{"formula": "Mg3NiGa3", "sg": "C2/m", "case": "(010) surface, no spin", "xc": "DFT-r2SCAN", "remark": "perhaps lowered by a distortion", "surface energy [J/m²]": 1.01}
{"formula": "Be2Sn2AsP3 (20-1) surface", "sg": "C2", "xc": "r²SCAN+rVV10", "remark": "may be polar", "surface energy [J/m²]": 1.14}
{"formula": "KCd4Ga5S12 (110) surface", "sg": "P1", "xc": "r²SCAN+rVV10", "surface energy [J/m²]": 0.62}
{"formula": "Cu2HgSiTe2S2", "sg": "C2", "case": "(101) surface", "xc": "DFT-r2SCAN", "surface energy [J/m²]": 0.34}
{"formula": "Ta3C (10-14) surface", "sg": "R-3m", "xc": "DFT-r2SCAN", "surface energy [J/m²]": 2.57}
{"formula": "V6SiSb (111) surface", "sg": "Pm-3", "xc": "DFT-r2SCAN", "surface energy [J/m²]": 2.29}
{"formula": "Fe3Ni2 (105) surface", "sg": "P4/mmm", "xc": "DFT-r2SCAN", "surface energy [J/m²]": 2.36}
{"formula": "RuSb", "sg": "Pnma", "case": "(111) surface", "xc": "r²SCAN+rVV10", "surface energy [J/m²]": 1.80}
{"formula": "La3Ge5 (001) surface", "sg": "Fdd2", "xc": "DFT-r2SCAN", "surface energy [J/m²]": 0.79}
{"formula": "orthorhombic calcium titanate (010) surface", "xc": "DFT-r2SCAN", "surface energy [J/m²]": 1.15}
{"formula": "Hf2Zr2N3", "sg": "C2/m", "case": "(201) surface", "xc": "DFT-r2SCAN", "surface energy [J/m²]": 1.92}
{"formula": "α-phosphorus sesquisulfide (010) surface", "sg": "Pnma", "xc": "r²SCAN+rVV10", "surface energy [J/m²]": 0.14}
{"formula": "Nb6Cr7 (01-15) surface", "sg": "R-3m", "xc": "DFT-r2SCAN", "surface energy [J/m²]": 2.54}
{"formula": "V2Ru (105) surface", "sg": "I4/mmm", "xc": "DFT-r2SCAN", "surface energy [J/m²]": 3.17}
{"formula": "GdB2O4F", "sg": "P21/c", "case": "(111) surface", "xc": "DFT-r2SCAN", "surface energy [J/m²]": 0.82}
{"formula": "PdCd8In15Ge8As32 (001) surface", "sg": "I-4", "xc": "r²SCAN+rVV10", "surface energy [J/m²]": 0.89}